Calculated properties

With r²SCAN on r²SCAN+rVV10 geometries, we obtain for an I atom (bonded to Hf, and to 3 Ru of the surface; one of 2 alike) of intact adsorbed HfI4 on clean Ru(0001) (coverage 0.99 × 10¹⁴ cm⁻²) (remark: partly dissociated, with a bond stretched by over 18%) a Bader effective charge of iodine in the ground state of -0.31 e, a Q_Bader of I (final state, incl. core-hole charge) of -0.02 e and a number of electrons gained by the adsorbate on core-hole formation from Bader analysis, which overestimates the charge transfer of 0.81.
Calculations on an I atom (bonded to Al of the surface; one of 2 alike) of reacted SiH2I2 (split into SiH (on O), H (on Al) and 2 × I (on Al)) on clean α-Al₂O₃(0001) (coverage 0.73 × 10¹⁴ cm⁻²) with r²SCAN on r²SCAN+rVV10 geometries (remark: other products may be lower) yield a Bader effective charge of iodine in the ground state of -0.76 e, a Q_Bader of I (final state, incl. core-hole charge) of 0.07 e and a number of electrons gained by the adsorbate on core-hole formation from Bader analysis, which overestimates the charge transfer of 0.16.